{"compound": "Ti₂Pd₂Sn", "space_group": "R3̄m", "system": "(101̄1) surface, 11.1 Å slab", "method": "DFT (r2SCAN)", "net magnetic moment μ [μB per atom]": 0.49}
{"compound": "Ta₁₀CoIr", "space_group": "C2/m", "method": "TM", "density of states within about 0.4 eV of the Fermi energy [states/eV per atom]": 0.746, "degree of spin polarisation around EF [%]": 5.29, "maximum site-projected spin moment [Bohr magnetons]": 1.094}